DFT results

Ir(111), with a quarter layer of O in fcc hollows (2×2), C atom (bonded to 3 H and Si; one of 2 alike) of intact adsorbed SiMe2Cl2, coverage 0.98 per nm² / r2SCAN on r2SCAN+rVV10 geometries (remark: at best metastable, as a reacted form is lower) / ground-state Bader charge of C: -0.78 e / q_Bader(C) with the core hole (hole charge included): -1.45 e / core-hole-induced increase in the adsorbate's Bader electron count (overestimates CT): 0.25
p(2×1)-O/Mo(110) (0.5 ML, threefold hollow), C atom (in C3H8N; bonded to 3 H and N) of reacted Hf(NEtMe)4 (split into C9H24HfN3 (on Mo and O) and C3H8N (on Mo)), coverage 0.55 per nm² / r2SCAN on r2SCAN+rVV10 geometries (remark: other products may be lower) / ground-state Bader charge of C: 0.34 e / q_Bader(C) with the core hole (hole charge included): -0.79 e / core-hole-induced increase in the adsorbate's Bader electron count (overestimates CT): 0.50